Simulation summary

Task: estimate the r²SCAN+D3(BJ) result for Nb$_{3}$S$_{5}$Se (No. 156).
Answer: mass density 4.816 g/cm3, avg. NN distance r$_{NN}$ 2.485 Å, a 3.354 Å, cell length c 18.33 Å and ⟨d$_{NN}$⟩ (Nb site, 6-fold coordination) 2.493 Å

Q: What does r²SCAN give for Y$_{3}$Hf$_{2}$ZrP$_{6}$ (No. 12)?
A: The mass density is 6.177 g/cm3, the avg. NN distance r$_{NN}$ is 2.684 Å, the a is 6.645 Å, the unit-cell parameter b is 11.51 Å, the cell length c is 6.710 Å and the β (conventional cell) is 109.3 °.

Task: estimate the r²SCAN result for ZrTi$_{2}$InC (No. 123).
Answer: mass density 6.314 g/cm3, avg. NN distance r$_{NN}$ 2.335 Å, a 4.260 Å, cell length c 4.548 Å and ⟨d$_{NN}$⟩ (Zr site, 2-fold coordination) 2.274 Å

Q: What does r²SCAN give for AuAl$_{4}$Si (No. 123)?
A: The mass density is 5.144 g/cm3, the avg. NN distance r$_{NN}$ is 2.596 Å, the a is 4.401 Å, the cell length c is 5.550 Å and the ⟨d$_{NN}$⟩ (Au site, 8-fold coordination) is 2.609 Å.

Task: estimate the r²SCAN result for CoPdAgIn (No. 47).
Answer: mass density 10.01 g/cm3, avg. NN distance r$_{NN}$ 2.784 Å, a 3.891 Å, unit-cell parameter b 3.983 Å, cell length c 4.152 Å and ⟨d$_{NN}$⟩ (Co site, 12-fold coordination) 2.835 Å

Task: estimate the r²SCAN result for KIrTe$_{2}$ (No. 164).
Answer: mass density 7.154 g/cm3, avg. NN distance r$_{NN}$ 2.900 Å, a 4.110 Å, cell length c 7.720 Å and ⟨d$_{NN}$⟩ (Te site, 3-fold coordination) 2.700 Å

Q: What does r²SCAN give for Ba$_{2}$TiSnSe$_{6}$ (No. 225)?
A: The mass density is 5.439 g/cm3, the avg. NN distance r$_{NN}$ is 2.773 Å, the a is 10.38 Å and the ⟨d$_{NN}$⟩ (Se site, 2-fold coordination) is 2.594 Å.

Task: estimate the r²SCAN result for TiTaSi$_{4}$ (No. 22).
Answer: mass density 6.651 g/cm3, avg. NN distance r$_{NN}$ 2.535 Å, a 4.785 Å, unit-cell parameter b 8.291 Å, cell length c 8.588 Å and ⟨d$_{NN}$⟩ (Ta site, 10-fold coordination) 2.692 Å

Q: What does r²SCAN give for CdGeBr6 (R-3)?
A: The mass density is 4.868 g/cm3, the avg. NN distance r$_{NN}$ is 2.546 Å, the a is 6.604 Å, the cell length c is 18.00 Å and the ⟨d$_{NN}$⟩ (Ge site, 6-fold coordination) is 2.509 Å.

Task: estimate the r²SCAN result for Fe$_{5}$Ru (No. 12).
Answer: mass density 8.654 g/cm3, avg. NN distance r$_{NN}$ 2.491 Å, a 9.233 Å, unit-cell parameter b 2.868 Å, cell length c 5.816 Å and β (conventional cell) 108.6 °

Q: What does r²SCAN give for MoTiSiGe$_{3}$ (No. 5)?
A: The mass density is 7.167 g/cm3, the avg. NN distance r$_{NN}$ is 2.560 Å, the a is 4.841 Å, the unit-cell parameter b is 8.630 Å, the cell length c is 4.953 Å and the β (conventional cell) is 119.2 °.

Q: What does r²SCAN give for cubic perovskite strontium ferrate(IV) (No. 221) (-1.5% equibiaxial strain in (110))?
A: The mass density is 5.799 g/cm3, the avg. NN distance r$_{NN}$ is 2.050 Å, the minimum first-shell coordination distance d$_{min}$ of O is 1.885 Å, the longest O–X distance (X = first-shell neighbor) is 1.907 Å and the strain along the (110) plane normal is 0.772 %.
In experiments on unstrained SrFeO3 (perovskite, Pm-3m), the density is 5.488 g/cm³ (from unit-cell volume).